When A15 Mo3Ga (r2SCAN structure) is calculated with r²SCAN + Boltzmann transport with a constant relaxation time (remark: this method missed its lab check on Hall coefficients for a constant mean free path), the ordinary weak-field Hall coefficient at 295 K (negative if electron-like) is -0.719 ×10⁻¹⁰ m³/C.
We ran ωB97M-V//ωB97X-D3(BJ) on the gas-phase ion-pair formation e⁻ + Zr(NMe2)(OH)2 → Zr(OH)2⁺ + NMe2⁻ + e⁻ (remark: not checked against measurements) and found that its thermochemical threshold energy at 0 K is 9.62 eV.
We ran optB88-vdW//r²SCAN+rVV10 on bis(tert-butylimido)bis(dimethylamido)molybdenum adsorbed on a full inhibitor layer of acetic acid (bound by AcOH → C2H3O* + O* + ½ H2; 3.9 per nm²) on clean Mo(110) (1.54 nm² cell) (remark: not checked against measurements) and found that its molecular adsorption energy (negative if bound) is -1.21 eV.
When interstitial O at the extrinsic stacking fault on (111) in Cu (space group Fm-3m) is calculated with PBEsol on r²SCAN geometries (remark: not checked against measurements), the segregation energy (on the lowest site in the fault, negative if bound) is -0.168 eV.
When a surface N atom (bonded to 3 H and Si; donating an H bond to N, donating 2 H bonds to O; level with the adsorbate-free surface's top heavy atom) beside reacted acetylacetone (enol) (split into C5H7O2 (with no bond to the surface) and H (on N)) on β-Si3N4(0001) with 6.0 NH2 and 6.0 NH per nm² (coverage 0.67 per nm²) is calculated with r²SCAN on r²SCAN+rVV10 geometries (remark: other products may be lower), the Bader charge of N (ground state) is -1.60 e and the Bader charge of N (with the core hole, counting its charge) is -1.46 e.
We ran DFT (r2SCAN) on an O atom (bonded to 1 In, 1 Ga and 1 Zn; 3.13 Å from the defect) at an O vacancy (charge +2; the missing O was bonded to 1 In and 2 Ga; nearest metals Ga at 2.2 Å, In at 2.5 Å, Ga at 2.7 Å, Ga at 3.2 Å and In at 3.7 Å) in amorphous InGaZnO4 generated with a cooling rate of 3 K/ps (remark: such values missed their lab check; a learned potential made the glass; includes a lasting rearrangement of the glass) and found that its quadrupole coupling C_Q of ¹⁷O is 6.18 MHz and its field-gradient asymmetry η is 0.50.
When an isolated pair of neutral S and La atoms (lowest electronic state found, head-on collision, by centre-of-mass energy) is calculated with scalar-relativistic r²SCAN (remark: not checked against measurements; r2SCAN's free La atom has a configuration that isn't the lowest in CCSD(T)), the distance of closest approach (at 1 eV) is 1.774 Å, the distance of closest approach (at 3 eV) is 1.722 Å, the distance of closest approach (at 10 eV) is 1.595 Å, the distance of closest approach (at 30 eV) is 1.397 Å and the distance of closest approach (at 100 eV) is 1.119 Å.
We ran r²SCAN+rVV10 on wurtzite AlN with 16.7% Zn and 16.7% Zr on the cation sublattice ((0001) film at 0% biaxial strain, one quasi-random Al32Zn8Zr8N48 cell) (remark: not checked against measurements) and found that its static permittivity perpendicular to c (at fixed strain) is 10.07 and its static permittivity along c (at fixed strain) is 13.80.
When one Ar atom in amorphous SiO2 of ordinary density, built by bond switching (at one cell's bottleneck, in a ring of 7 Si and 7 O atoms, centred 2.33 Å from the nearest atom of the undisturbed glass, closest contact Ar to O 2.62 Å, at the transition state) is calculated with r²SCAN+rVV10 (remark: the glass is a bond-switching model), the Bader charge of Ar is -0.01 e, the largest displacement of an atom of the glass is 0.36 Å and the strain energy of the glass is 0.32 eV.
When the point defect O_As in zinc-blende gallium monoarsenide (space group F-43m) (charge -1, O relaxed off the site, no free-carrier scattering, 1e20 defects/cm³) is calculated with PBEsol (partly with r²SCAN force constants) + T-matrix and Boltzmann transport (remark: the same calculation in r2SCAN missed its lab check on dopants that give free carriers; the defect's scattering is probably a little low; from a small supercell, whose images affect the defect strongly; rough, as an atom is too loosely held to be harmonic), the lattice thermal conductivity at 200 K is 13.6 W/(m K), the lattice thermal conductivity at 400 K is 9.93 W/(m K) and the lattice thermal conductivity at 600 K is 7.72 W/(m K).
We ran ωB97M-V//ωB97X-D3(BJ) on the gas-phase dissociative electron attachment e⁻ + ZrMeCl3 → ZrCl3⁻ + CH3 (remark: not checked against measurements; a ground state's spin is unsure) and found that its thermochemical threshold energy at 0 K is 1.58 eV.
We ran hybrid DFT (HSE06) on wurtzite ZnO with Ga on 8.33% of the cation sites and compensating vacancies on 4.17% of the cation sites (stress-free, one quasi-random Zn42Ga4O48 cell, single domain) (remark: not checked against measurements) and found that its elastic constant C11 is 195 GPa, its elastic constant C12 is 107 GPa, its elastic constant C13 is 91 GPa, its elastic constant C33 is 195 GPa and its elastic constant C44 is 42 GPa.
We ran rev-vdW-DF2 on CHCHCHCH adsorbate on the silicon-terminated (112) face of tetragonal-phase MoSi2 (remark: this method missed its lab check) and found that its formation energy (against CH4(g) and H2(g)) is 4.14 eV.
We ran DFT (r2SCAN) on an In vacancy with added H near the interface of amorphous HfO2 on amorphous In2O3 (3.0 Å into the amorphous In2O3 from interface 1) (remark: one site in one model; the glass itself may hold the carrier; includes a wider rearrangement of the stack; a broken-symmetry spin state; its depth differs with its charge; the same calculation in HSE06 missed its lab check) and found that its transition level above valence band of amorphous In2O3 (+3/0) is 0.15 eV.
When gaseous BH2(OMe) (name: methoxyborane) is calculated with ωB97X-D3(BJ), the B-H distance (center to ligand) is 1.204 Å, the B-O distance is 1.345 Å, the H-B-H angle is 123 degrees, the smallest H-B-O angle is 117 degrees and the largest H-B-O angle is 120 degrees.
When Ge dangling-bond defect of the Ge_2O≡Ge type near the interface of GeO2 on Ge(001) (0.9 Å into the Ge from interface 1, total charge 0, reaction: Ge• + H2O → Ge-OH + H) is calculated with DFT (r2SCAN) (remark: one path at one site in one model; the released atom ends up bonded, not free; an end point may not be fully relaxed; more than one step, with one saddle converged; not checked against measurements), the energy of the transition state relative to the neutral dangling bond alone and H2O in the gas is 1.59 eV.
When V_O-H_i in alpha-aluminum(III) oxide (charge -1, atom: Al with 1 H at 1.78 Å and 4 O at 1.92 to 2.14 Å, 1.4 Å from the defect) is calculated with HSE06 ΔSCF on r²SCAN geometries (remark: such values missed their lab check, which had only other elements), the core-level Al 2p binding-energy shift (relative to the perfect crystal) is -1.12 eV.
We ran DFT (r2SCAN) on F interstitial in amorphous In-Ga-Zn-O (In:Ga:Zn = 2:1:3) (charge -1, as a fluoride ion, with F bonded to In at 2.15 Å, In at 2.17 Å, In at 2.62 Å) (remark: a learned potential made the glass) and found that its highest harmonic wavenumber of the defect's atoms, with the host held is 423 cm-1 and its Bader charge of that F is -0.80 e.
We ran HISS on the point defect Te_O in baddeleyite (zirconium(IV) oxide) (on the O site with 3 Zr neighbours at a mean 2.09 Å, net spin 1 μB at charge +1 and 0 μB at charge 0) (remark: it has rearranged away from the named sites; one charge is never the lowest (negative U); the host also self-traps holes; such values missed their lab check) and found that its vertical emission energy if radiative (hole capture at charge 0) is 2.13 eV and its vertical photoionization energy (hole release from charge +1) is 4.36 eV.
When the reaction AcOH → OAc* + H* (by O-H scission; AcOH = acetic acid) on Cu2O(100) with 5.6 bridging OH per nm² (a model of copper's native oxide) (1.43 nm² cell, gas at 10 Pa) is calculated with transition-state theory on r²SCAN+rVV10 (remark: this method missed its lab check on sticking probabilities; the product can fall back, so it assumes a further step that takes 1 s; with estimated vibrations), the log10 of the net rate per site in s⁻¹, ignoring competing reactions (150 °C) is -6.5, the log10 of the net rate per site in s⁻¹, ignoring competing reactions (250 °C) is -7.9, the log10 of the net rate per site in s⁻¹, ignoring competing reactions (350 °C) is -8.8 and the log10 of the net rate per site in s⁻¹, ignoring competing reactions (450 °C) is -9.5.
When the point defect B_i in zinc-blende Si0.5Ge0.5 (space group F-43m) (an ordered alloy, net spin 1 μB at charge 0 and 0 μB at charge -1, in a metastable form at charge 0) is calculated with HISS (remark: one charge is never the lowest (negative U); from an extrapolated curve; such barriers missed their lab check, and real ones can be far lower), the classical capture barrier from the configuration-coordinate curves (electron capture at charge 0) is 0.06 eV.
We ran DFT-LDA on wurtzite GaN with Zn on 16.7% of the cation sites and Si on 16.7% of the cation sites ((0001) film at -2% biaxial strain, one quasi-random Ga32Zn8Si8N48 cell) (remark: not checked against measurements) and found that its longitudinal sound speed along c at open circuit is 8.62 km/s.
When the point defect V_Ga in wurtzite gallium mononitride (net spin 0 μB at charge +1 and 1 μB at charge 0, in a metastable form at charge 0) is calculated with DFT (r2SCAN) (remark: the spin is unsure; may be a broken-symmetry spin state; such values missed their lab check), the relaxation energy (charge +1, from the geometry of charge 0) is 0.37 eV, the Huang Rhys factor (charge +1, from the geometry of charge 0) is 8.9, the effective phonon energy (charge +1, along the +1/0 configuration coordinate) is 31 meV, the relaxation energy (charge 0, from the geometry of charge +1) is 0.34 eV, the Huang Rhys factor (charge 0, from the geometry of charge +1) is 8.4 and the effective phonon energy (charge 0, along the +1/0 configuration coordinate) is 29 meV.
When Y solute atom at an Ru lattice site, coherent TB on (111), in elemental ruthenium (space group Fm-3m) is calculated with PBEsol on r²SCAN geometries (remark: not checked against measurements; the reference site may not be converged), the segregation energy (on the site nearest the fault plane, negative if bound) is 0.481 eV and the segregation energy (on the lowest site near the fault, negative if bound) is -0.136 eV.
We ran B3LYP-D4/C-PCM with no outer waters on the GeF5(OH)²⁻ ion in water solution (octahedral, singlet) and found that its highest harmonic wavenumber is 3807 cm-1.
We ran r²SCAN+rVV10 on atomic H adsorbed on 4H-SiC(000-1), with one H on each top C atom (coverage 1.02 per nm²) and found that its deformation energy of the surface is 0.00 eV, its interaction energy of the deformed adsorbate and surface is -0.08 eV, its nonlocal dispersion term of the adsorption energy is -0.03 eV, its zero-point energy change on adsorption is 0.02 eV and its highest harmonic wavenumber of the adsorbate is 228 cm-1.
We ran RPBE on OH adsorbed on bare cubic TaN(100), distorted (coverage 0.65 per nm², intact) (remark: the thin slab distorts; the surface is metastable, as it has a lower form) and found that its shortest bond from adsorbate O to surface Ta is 1.97 Å.
We ran DFT-LDA on the perovskite compound CaHfO3 ((111) film at +2% biaxial strain, space group P21/c, pseudocubic axes a ≤ b ≤ c) (remark: the same calculation in r2SCAN+rVV10 missed its lab check; r2SCAN+rVV10 missed a lab check of how strain shifts anatase's soft mode) and found that its soft-mode frequency along a is 181 cm-1, its soft-mode frequency along b is 181 cm-1, its soft-mode frequency along c is 83 cm-1, its soft-mode share of the ionic permittivity along a is 0.19, its soft-mode share of the ionic permittivity along b is 0.19 and its soft-mode share of the ionic permittivity along c is 0.37.
We ran ωB97M-V//ωB97X-D3(BJ) on the dissociation of gaseous GeI2⁺ into GeI and I⁺ (remark: not checked against measurements) and found that its dissociation energy at 0 K is 3.91 eV.
We ran harmonic transition-state theory on rev-vdW-DF2 on the reaction SiCl2F* → SiClF* + Cl* on Ni-terminated δ-Ni2Si(100) (axes b < a < c) (remark: this method missed its lab check on barriers; only an estimate, as no saddle converged) and found that its log10 of the forward rate constant in s⁻¹ (200 °C) is 9.7, its log10 of the forward rate constant in s⁻¹ (300 °C) is 10.2, its log10 of the forward rate constant in s⁻¹ (400 °C) is 10.5 and its log10 of the backward rate constant in s⁻¹ (300 °C, per site at unit coverages) is 8.7.
When the gas-phase reaction CrO2Cl2 → CrOCl2 + O is calculated with a collision-limit estimate on CCSD(T)//PBE0-D3(BJ) (remark: not checked against measurements; the program warned about an electronic state; a large T1 diagnostic), the log10 of an upper bound on the high-pressure rate constant in s⁻¹ (200 °C) is -25.0, the log10 of an upper bound on the high-pressure rate constant in s⁻¹ (300 °C) is -17.4 and the log10 of an upper bound on the high-pressure rate constant in s⁻¹ (400 °C) is -12.1.
We ran transition-state theory on HSE06-D3(BJ)//r²SCAN+rVV10 on the reaction Si2H6(g) → SiH3* + SiH3* (dissociative adsorption; the two halves go to facing atoms of two dimer rows) at whichever two nearby dimer atoms give the lowest path (bare Si and bare Si) on clean Si(001)-2×1 treated in a periodic cell of four dimers (1.18 nm² cell) (remark: r2SCAN+rVV10 missed its lab check on barriers; a spin crossing wasn't calculated; a state with two lone dangling bonds may have a lower, spin-polarized form) and found that its log10 of the rate of crossing the barrier in s⁻¹ (from the gas at 1 Torr, per free site, 400 °C) is 4.2, its log10 of the rate of crossing the barrier in s⁻¹ (from the gas at 1 Torr, per free site, 600 °C) is 3.8, its log10 of the rate of crossing the barrier in s⁻¹ (from the gas at 1 Torr, per free site, 800 °C) is 3.5, its log10 of the rate of crossing the barrier in s⁻¹ (from the gas at 1 Torr, per free site, 1000 °C) is 3.4, its log10 of the rate constant of crossing the barrier in s⁻¹ (from the adsorbed state, 400 °C) is 9.2 and its log10 of the rate constant of crossing the barrier in s⁻¹ (from the adsorbed state, 600 °C) is 9.9.